Computed values

HfZr3CN3 (Pmmm), molybdenum atom occupying a hafnium lattice site (MoHf), substitution level 1/4 | r²SCAN+SOC | near-Fermi-level density of states (DOS, window half-width ≈ 0.4 eV): 0.259 states/eV per atom